the Σ31 (7-32)[11-2] symmetric tilt grain boundary in bcc W was studied in PBEsol + Landauer transport (remark: the same calculation in r2SCAN missed its lab check), where its RA product equals 1.37 fΩ m², its average reflection probability R equals 56.1 % and its ballistic Landauer conductance per unit area equals 0.4107 ×10¹⁵ S/m². Within PBEsol + Landauer transport, the bcc Mo(110) / one sheet of graphene / bcc Mo(110) junction (from the bottom layer upward, supercells of 6:8:6 surface cells, maximum applied strain 2.3%, layer-to-layer rotations of 7° then 7° in the close-packed rows, zigzag rows for the sheet) (remark: the same calculation in r2SCAN missed its lab check on sharp joins of pure metals; an idealized interface; a layer is distorted or partly rebuilt) is found to have a RA product of 2.67 fΩ m², an average reflection probability R of 76.4 % and a ballistic Landauer conductance per unit area of 0.2858 ×10¹⁵ S/m². Within PBEsol + Landauer transport, the Σ13 (320)[001] symmetric tilt grain boundary in rock-salt TaC (remark: the same calculation in r2SCAN missed its lab check on pure metals' clean boundaries) is found to have a RA product of 1.36 fΩ m², an average reflection probability R of 59.1 % and a ballistic Landauer conductance per unit area of 0.4348 ×10¹⁵ S/m². Within LAK + Landauer transport, the a fault with a vector of about [0.6 -0.7 0.5], which began as the Ir-rich antiphase boundary on (2 1 0) with displacement vector 1/2[1 -1 1] in CsCl-type IrAl (remark: the same calculation in r2SCAN missed its lab check on pure metals' clean boundaries; it slid to another displacement vector as it relaxed) is found to have a RA product of 7.65 fΩ m², an average reflection probability R of 68.4 % and a ballistic Landauer conductance per unit area of 0.08942 ×10¹⁵ S/m². the Σ3 (44-5)/(-2-27)[1-10] asymmetric tilt grain boundary in bcc Mo was studied in LAK + Landauer transport (remark: the same calculation in r2SCAN missed its lab check), where its RA product equals 0.719 fΩ m², its average probability that an electron coming from the (44-5) grain is reflected equals 45.2 %, its average probability that an electron coming from the (-2-27) grain is reflected equals 46.2 % and its ballistic Landauer conductance per unit area equals 0.6355 ×10¹⁵ S/m². the asymmetric 55.9° tilt grain boundary about [110], (-1 1 11)/(-7 7 5) in CsCl-type RuAl was studied in r2SCAN + Landauer transport (remark: this method missed its lab check on pure metals' clean boundaries; a form of nearly equal energy has another resistance), where its RA product equals 1.19 fΩ m², its average probability that an electron coming from the (-1 1 11) grain is reflected equals 59.6 %, its average probability that an electron coming from the (-7 7 5) grain is reflected equals 62.8 % and its ballistic Landauer conductance per unit area equals 0.5159 ×10¹⁵ S/m². the Σ3 (112)[1-10] symmetric tilt grain boundary in fluorite NiSi2 was studied in r2SCAN + Landauer transport (remark: this method missed its lab check on pure metals' clean boundaries), where its RA product equals 2.03 fΩ m², its average reflection probability R equals 53.1 % and its ballistic Landauer conductance per unit area equals 0.2615 ×10¹⁵ S/m². the Ti-terminated rock-salt TiN(111) / fcc Cu(111) junction (listed from the bottom up, matched at 9:13 surface cells, strained by up to 0.8%, each crystal's close-packed rows turned from the last one's by 14°) was studied in r2SCAN + Landauer transport (remark: this method missed its lab check on sharp joins of pure metals; an idealized interface), where its RA product equals 1.45 fΩ m², its avg. electron reflectance as seen from the bottom TiN side equals 66.8 %, its mean probability of electron backscattering into the upper Cu for incidence from that side equals 60.7 % and its ballistic Landauer conductance per unit area equals 0.4384 ×10¹⁵ S/m². the Σ65 (810)[001] symmetric tilt grain boundary in fcc Al was studied in r2SCAN + Landauer transport (remark: this method missed its lab check), where its RA product equals 0.248 fΩ m², its average reflection probability R equals 26.6 % and its ballistic Landauer conductance per unit area equals 1.069 ×10¹⁵ S/m². the Σ43 (335)[1-10] symmetric tilt grain boundary in fcc Ag was studied in PBEsol + Landauer transport (remark: the same calculation in r2SCAN missed its lab check; a lower structure may exist; may depend on the cell's size), where its RA product equals 0.138 fΩ m², its average reflection probability R equals 10.7 % and its ballistic Landauer conductance per unit area equals 0.7699 ×10¹⁵ S/m². the bcc Mo(110) / 29 O atoms per nm² / hcp Ru(0001) junction (sequence from the lowest layer up, 14:15 near-coincidence of surface cells, strains within 1.4%, 11° rotation between one crystal's close-packed rows and the next's) was studied in PBEsol + Landauer transport (remark: the same calculation in r2SCAN missed its lab check on sharp joins of pure metals; an idealized interface; its magnetic state is unsure; a lower structure may exist), where its RA product equals 7.44 fΩ m², its average electron reflection coefficient, incident from the bottom Mo equals 89.9 %, its mean probability of electron backscattering into the upper Ru for incidence from that side equals 92.6 % and its ballistic Landauer conductance per unit area equals 0.1227 ×10¹⁵ S/m². Within r2SCAN + Landauer transport, the bcc W(110)–hcp Ti(0001)–bcc W(110) double-interface system (Ti thickness: 7 atomic layers) (ordered bottom → top, 15:14:15 lateral supercell, strained ≤1.3%, close-packed directions in parallel) (remark: this method missed its lab check on sharp joins of pure metals; an idealized interface) is found to have a RA product of 4.70 fΩ m², an average reflection probability R of 79.2 % and a ballistic Landauer conductance per unit area of 0.1685 ×10¹⁵ S/m². Within LAK + Landauer transport, the hcp Re(0001) / bcc W(110) junction (listed from the bottom up, matched at 15:14 surface cells, strained by up to 0.7%, each crystal's close-packed rows turned from the last one's by 11°) (remark: the same calculation in r2SCAN missed its lab check; an idealized interface; may not be converged) is found to have a RA product of 1.37 fΩ m², an average electron reflection coefficient, incident from the bottom Re of 71.5 %, a mean probability of electron backscattering into the upper W for incidence from that side of 41.5 % and a ballistic Landauer conductance per unit area of 0.4119 ×10¹⁵ S/m². the Σ13 CSL boundary in fcc Ir (symmetric tilt, (431) plane, [-111] axis) was studied in PBEsol + Landauer transport (remark: the same calculation in r2SCAN missed its lab check), where its RA product equals 0.624 fΩ m², its average reflection probability R equals 55.8 % and its ballistic Landauer conductance per unit area equals 0.8953 ×10¹⁵ S/m². the (110)-oriented θ-CuAl2 (Al-terminated)–C–θ-CuAl2 (Al2-terminated) sandwich with 8.2 interlayer atoms per nm² (from bottom to top, no twist between close-packed directions) was studied in LAK + Landauer transport (remark: the same calculation in r2SCAN missed its lab check on sharp joins of pure metals; an idealized interface; a lower structure may exist), where its RA product equals 2.96 fΩ m², its average reflection probability R equals 72.2 % and its ballistic Landauer conductance per unit area equals 0.2441 ×10¹⁵ S/m². the Σ75 (7-51)[11-2] symmetric tilt grain boundary in fcc Rh was studied in r2SCAN + Landauer transport (remark: this method missed its lab check), where its RA product equals 0.292 fΩ m², its average reflection probability R equals 40.5 % and its ballistic Landauer conductance per unit area equals 1.387 ×10¹⁵ S/m². Within PBEsol + Landauer transport, the bcc W(110) / 7 atomic planes of N-terminated rock-salt TiN(111) / bcc Mo(110) junction (listed from the bottom up, matched at 10:9:10 surface cells, strained by up to 1.1%, close-packed rows parallel) (remark: the same calculation in r2SCAN missed its lab check on sharp joins of pure metals; an idealized interface) is found to have a RA product of 2.47 fΩ m², an average electron reflection coefficient, incident from the bottom W of 67.8 %, a mean probability of electron backscattering into the upper Mo for incidence from that side of 75.6 % and a ballistic Landauer conductance per unit area of 0.2901 ×10¹⁵ S/m². the CsCl-type NiAl(110) / 4 atomic planes of Mo2N (fcc metal with ordered N in half of its octahedral holes)(001) / CsCl-type NiAl(110) junction (listed from the bottom up, matched at 3:2:3 surface cells, strained by up to 3.2%, each crystal's close-packed rows turned from the last one's by 11° then 11°) was studied in LAK + Landauer transport (remark: the same calculation in r2SCAN missed its lab check on sharp joins of pure metals; an idealized interface), where its RA product equals 3.49 fΩ m², its average reflection probability R equals 78.1 % and its ballistic Landauer conductance per unit area equals 0.2239 ×10¹⁵ S/m². the CsCl-type NiAl(110) / Si-terminated fluorite CoSi2(111) junction (listed from the bottom up, strained by up to 2.8%, each crystal's close-packed rows turned from the last one's by 9°) was studied in PBEsol + Landauer transport (remark: the same calculation in r2SCAN missed its lab check on sharp joins of pure metals; an idealized interface), where its RA product equals 2.53 fΩ m², its avg. electron reflectance as seen from the bottom NiAl side equals 73.2 %, its mean R for electrons entering the interface from the upper CoSi2 equals 67.1 % and its ballistic Landauer conductance per unit area equals 0.2771 ×10¹⁵ S/m². Within LAK + Landauer transport, the asymmetric 33.6° grain boundary (-2 -13 5)/(-3 -3 2) (Σ33) in CsCl-type RhAl (remark: the same calculation in r2SCAN missed its lab check on pure metals' clean boundaries; a form of nearly equal energy has another resistance) is found to have a RA product of 3.96 fΩ m², an average probability that an electron coming from the (-2 -13 5) grain is reflected of 63.0 %, an average probability that an electron coming from the (-3 -3 2) grain is reflected of 61.7 % and a ballistic Landauer conductance per unit area of 0.1574 ×10¹⁵ S/m². the (0001)/(111)-oriented Ru(hcp)/Ir(fcc) interface (the lowest in energy of 3 small samples, listed from the bottom up, strained by up to 0.3%, close-packed rows parallel, with about 25% of the atoms exchanged at random between the two interfacial planes) was studied in PBEsol + Landauer transport (remark: the same calculation in r2SCAN missed its lab check on sharp joins of pure metals; the mixing is imposed, and needn't be stable), where its RA product equals 0.304 fΩ m², its average electron reflection coefficient, incident from the bottom Ru equals 30.9 %, its mean probability of electron backscattering into the upper Ir for incidence from that side equals 39.6 % and its ballistic Landauer conductance per unit area equals 1.158 ×10¹⁵ S/m². Within r2SCAN + Landauer transport, the Σ3 (110)/(114)[1-10] asymmetric tilt grain boundary in rock-salt ZrN (remark: this method missed its lab check on pure metals' clean boundaries; may not be converged) is found to have a RA product of 1.53 fΩ m², an average probability that an electron coming from the (110) grain is reflected of 63.7 %, an average probability that an electron coming from the (114) grain is reflected of 62.3 % and a ballistic Landauer conductance per unit area of 0.4125 ×10¹⁵ S/m². the C54 TiSi2(001) / 7.7 Cl atoms per nm² / bcc Mo(110) junction (bottom → top, 4:11 surface cells, max. strain 2%, θ = 13° between close-packed rows of successive crystals, axes a < b < c) was studied in LAK + Landauer transport (remark: the same calculation in r2SCAN missed its lab check on sharp joins of pure metals; an idealized interface; a lower structure may exist), where its RA product equals 3.54 fΩ m², its avg. electron reflectance as seen from the bottom TiSi2 side equals 62.1 %, its mean probability of electron backscattering into the upper Mo for incidence from that side equals 81.6 % and its ballistic Landauer conductance per unit area equals 0.2027 ×10¹⁵ S/m². the CsCl-type NiAl(110) / CsCl-type RuAl(110) junction (bottom-up layer order, up to 2.1% applied strain, close-packed rows parallel) was studied in PBEsol + Landauer transport (remark: the same calculation in r2SCAN missed its lab check on sharp joins of pure metals; an idealized interface), where its RA product equals 1.34 fΩ m², its avg. electron reflectance as seen from the bottom NiAl side equals 55.2 %, its mean R for electrons entering the interface from the upper RuAl equals 66.6 % and its ballistic Landauer conductance per unit area equals 0.4542 ×10¹⁵ S/m².